{"compound": "Zr2Ni2P3", "space_group": "P-1, no. 2", "system": "platinum-for-nickel substitution (site 1 of 2), 1 in 8", "method": "HSE06", "remark": "doubtful: it includes the strain energy of another functional's geometry", "substitutional energy [eV]": 0.27}
{"compound": "CsRhS2", "space_group": "C2/m, no. 12", "method": "MACE-MPA-0 (machine-learned potential)", "average volume per atom [Å^3/atom]": 23.1}
{"compound": "Ca2Cu2Ga", "system": "(100) film, about 8 Å thick, with Cd for the outermost Ca", "method": "r2SCAN", "D(E) averaged from about 0.2 eV below to about 0.2 eV above EF [states/eV per atom]": 0.495}
{"compound": "ScTiCo2", "space_group": "P4/mmm, no. 123", "method": "r2SCAN", "remark": "doubtful", "unit cell dimension a [angstrom]": 3.050, "cell parameter along the c axis [angstrom]": 6.186, "D_calc [g cm⁻³]": 6.080, "average distance from each atom to its closest neighbor [angstrom]": 2.615, "smallest interatomic separation [angstrom]": 2.575}
{"compound": "Pd3AuBi2Sb6 (0001) surface", "space_group": "R-3, no. 148", "system": "11.1 Å film", "method": "PBEsol", "surface energy σ [J/m²]": 0.88}
{"compound": "Pb3CdSeTe3", "space_group": "Amm2", "system": "(010) surface, 13.2 Å film", "method": "PET-OMat-S (machine-learned potential)", "remark": "doubtful: the cell's symmetry or starting geometry may have kept it from a lower structure", "surface energy σ [J/m²]": 0.34}
{"compound": "SrPtZn (11-20) surface", "space_group": "P-6m2, no. 187", "system": "6.5 Å film", "method": "r2SCAN", "surface energy σ [J/m²]": 0.95}
{"compound": "BaAg3Sb2", "space_group": "C2/m, no. 12", "method": "r2SCAN+SOC", "D(E) averaged from about 0.4 eV below to about 0.4 eV above EF [states/eV per atom]": 0.221}
{"compound": "Ag3AuGa3", "space_group": "Amm2, no. 38", "method": "PBEsol", "average volume per atom [Å^3/atom]": 16.8}
{"compound": "H-phase Ti2AlC", "system": "platinum-for-aluminum substitution, 1 in 8", "method": "PET-MAD-S 1.6 (machine-learned potential)", "substitutional energy [eV]": -0.70}
{"compound": "Al2CS", "space_group": "P-4m2, no. 115", "system": "mercury-for-aluminum substitution, 1 in 16", "method": "LDA", "remark": "doubtful", "total spin moment ms of the cell [μ_B]": 0.000, "largest local magnetic moment (spin contribution) [μ_B]": 0.000}
{"compound": "BaCuGa2 (001) surface", "space_group": "Cmcm, no. 63", "system": "10.6 Å film", "method": "r2SCAN", "surface energy σ [J/m²]": 0.87}